{"formula": "Ca₂PBr", "sg": "R-3m, #166", "xc": "LDA", "effective mass of electrons [m_0]": 0.41}
{"formula": "ordered InAl₀.₅Ga₀.₅BP₃", "sg": "P1, #1", "xc": "AM05", "effective mass of electrons [m_0]": 0.35}
{"formula": "CaMg₅As₄ (calcium magnesium arsenide)", "sg": "P-3m1, #164", "xc": "r2SCAN-L", "effective mass of electrons [m_0]": 0.39}
{"formula": "CdV₂O₆ (cadmium vanadium oxide)", "sg": "Amm2, #38", "xc": "LDA", "effective mass of electrons [m_0]": 1.31}
{"formula": "AgBGeO₄", "sg": "I-4, #82", "xc": "mTASK", "effective mass of electrons [m_0]": 0.43}
{"formula": "Ba₂HgO₂Cl₂", "sg": "C2/m, #12", "xc": "r²SCAN", "effective mass of electrons [m_0]": 0.63}
{"formula": "CsRb2NbSe3Te", "sg": "Cm", "xc": "LDA", "effective mass of electrons [m_0]": 1.31}
{"formula": "YAgS₂ (yttrium silver sulfide)", "sg": "P2/m, #10", "xc": "GGA-PBEsol", "effective mass of electrons [m_0]": 0.57}
{"formula": "La₂TlO₄F", "sg": "C2/m, #12", "xc": "GGA-PBEsol", "effective mass of electrons [m_0]": 0.33}
{"formula": "BeMg₃Te₄ (beryllium magnesium telluride)", "sg": "I-42m, #121", "xc": "r²SCAN", "effective mass of electrons [m_0]": 0.39}
{"formula": "ordered In₀.₄Ga₀.₆N", "sg": "Imm2, #44", "xc": "r²SCAN", "effective mass of electrons [m_0]": 0.10}
{"formula": "Cd2Hg2SSe2Te", "sg": "C2", "xc": "r²SCAN", "remark": "doubtful: the gap is so narrow that the bands may be inverted", "effective mass of electrons [m_0]": 0.03}